DFT results

The Mössbauer signal from 193Ir nuclei in Ga₅IrMg (space group P4/mmm) was studied in r²SCAN, where its quadrupole splitting (Ir) equals 1.60 mm/s, its field gradient Vzz (Ir) equals 10.3 ×10²¹ V/m² and its field gradient's asymmetry (Ir) equals 0.00.
Within r²SCAN, the Mössbauer signal from 193Ir nuclei in CaGeIrO₅ (space group C2/c) is found to have a quadrupole splitting (Ir) of 5.10 mm/s, a field gradient Vzz (Ir) of 33.0 ×10²¹ V/m² and a field gradient's asymmetry (Ir) of 0.14.
Within r²SCAN, the 197Au Mössbauer spectrum of LaNiAuSn2 (space group P4/nmm) is found to have a quadrupole splitting (Au) of -1.49 mm/s, a field gradient Vzz (Au) of -14.1 ×10²¹ V/m² and a field gradient's asymmetry (Au) of 0.00.
The Mössbauer signal from 197Au nuclei in AuCsF₆Rb (space group Cm) was studied in r²SCAN, where its quadrupole splitting (Au) equals -2.76 mm/s, its field gradient Vzz (Au) equals -26.0 ×10²¹ V/m² and its field gradient's asymmetry (Au) equals 0.07.
The Mössbauer signal from 193Ir nuclei in Ir₂LaNSi₂ (space group I4/mmm) was studied in r²SCAN, where its quadrupole splitting (Ir) equals 0.65 mm/s, its field gradient Vzz (Ir) equals 4.22 ×10²¹ V/m² and its field gradient's asymmetry (Ir) equals 0.00.
The 197Au Mössbauer spectrum of C10H14AuF3N5O2P (space group P-1) was studied in r²SCAN+rVV10, where its quadrupole splitting (Au) equals -7.67 mm/s, its field gradient Vzz (Au) equals -72.2 ×10²¹ V/m² and its field gradient's asymmetry (Au) equals 0.09.
Within r²SCAN, the Mössbauer signal from 197Au nuclei in Au₂Ga₃Mg₈ (space group Cmmm) is found to have a quadrupole splitting (Au) of 0.71 mm/s, a field gradient Vzz (Au) of 6.55 ×10²¹ V/m² and a field gradient's asymmetry (Au) of 0.34.
The 193Ir Mössbauer spectrum of V5Mo2Ir (space group I4/mmm) was studied in r²SCAN, where its quadrupole splitting (Ir) equals -0.06 mm/s, its field gradient Vzz (Ir) equals -0.36 ×10²¹ V/m² and its field gradient's asymmetry (Ir) equals 0.00.